Y5Mo2O12 (C2/m) | DFT (r2SCAN) | formation energy -3.35 eV/atom
orthorhombic Ba1 Cu1 K1 O6 Te1 (Imm2) | r2SCAN+rVV10 | formation energy -1.58 eV/atom
Ba2Sr3O(O2)4 (C2) | DFT (r2SCAN) | formation energy -2.19 eV/atom
monoclinic Ag1 Al1 P2 S6 (P21) | r2SCAN+rVV10 | formation energy -0.53 eV/atom
cubic Ga13 Tb4 (Im-3m) | DFT (r2SCAN) | formation energy -0.52 eV/atom
monoclinic B2 Be3 N8 Si3 (Pc) | hybrid DFT (HSE06) | formation energy -1.22 eV/atom
triclinic Ba2 Bi5 K1 O12 (P1) | DFT (r2SCAN) | formation energy -1.62 eV/atom
orthorhombic As1 Sn1 V3 W13 (Amm2) | DFT (r2SCAN) | formation energy -0.04 eV/atom
cubic Al1 Li2 Ru1 (Fm-3m) | DFT (r2SCAN) | formation energy 0.09 eV/atom
orthorhombic F3 H2 N1 Zn2 (Pmn21) | DFT (r2SCAN) | formation energy -1.62 eV/atom
triclinic La2 O9 W2 (P-1) | hybrid DFT (HSE06) | formation energy -2.84 eV/atom; vs expt.: formation enthalpy -3707 kJ/mol
monoclinic B3 Ca1 N1 (P21/c) | DFT (r2SCAN) | formation energy -0.71 eV/atom